Computed values

Si(001)-2×1 with adsorbed H on all spectator sites, band of the symmetric B-Cl stretch of Cl bonded to B (mixed with the motion of the slab's own bonds; Si-B stretch of B bonded to two Cl and Si; one mode per cell) at the reacting site after the step BCl3(g) → BCl2* + Cl* (at the two atoms of one dimer (bare Si and bare Si)), A_cell = 2.4 nm²; r2SCAN+rVV10 (remark: the product may have lower forms); mean length of the stretching bonds 1.748 Å; Cartesian force constant between the bond's two atoms (along the bond) 17.2 eV/Å²; share of the named motion in the band 26 %
SiO2 (amorphous, surface OH: 4.1 nm⁻²), band of the antisymmetric C-H stretch of CH2 bonded to C and Si (mixed with the antisymmetric C-H stretch of CH2 bonded to two C; one mode per cell) at the reacting site after the step O-H* + Si(nPr)(OMe)3 → O-Si(nPr)(OMe)2* + MeOH, A_cell = 1.5 nm²; r2SCAN+rVV10 (remark: one small patch, and a learned potential made the glass; the product may have lower forms); mean length of the stretching bonds 1.099 Å; Cartesian force constant between the bond's two atoms (along the bond) 28.7 eV/Å²; share of the named motion in the band 66 %